Simulation summary

NdI2Br (C2/m)
functional: r2SCAN+rVV10
conduction-band effective mass: 1.10 m_e

CsLiNpS3 (Cmcm)
functional: r2SCAN+rVV10
conduction-band effective mass: 5.70 m_e

MgCsSbS3 (P21/m)
functional: r2SCAN+rVV10
conduction-band effective mass: 0.56 m_e

spinel tricobalt tetraoxide
functional: r2SCAN+U
conduction-band effective mass: 1.10 m_e

AlGa3Br6 (Cmc21)
functional: r2SCAN+rVV10
conduction-band effective mass: 1.00 m_e

YbMnF5 (C2/c)
functional: r2SCAN+U
conduction-band effective mass: 7.80 m_e

YPbNaF6 (P42nm)
functional: DFT (r2SCAN)
conduction-band effective mass: 1.60 m_e

Cu3AgK4F12 (Im-3m)
functional: DFT (r2SCAN)
conduction-band effective mass: 1.00 m_e

BiCmV2O8 (I-4m2)
functional: DFT (r2SCAN)
conduction-band effective mass: 1.50 m_e

In6Nb2Cs13As10 (P-1)
functional: r2SCAN+rVV10
conduction-band effective mass: 5.90 m_e

CdCa3N (Pm-3m)
functional: DFT (r2SCAN)
conduction-band effective mass: 0.44 m_e

C16H17F3N2O2 (P-1)
functional: r2SCAN+rVV10
conduction-band effective mass: 28.00 m_e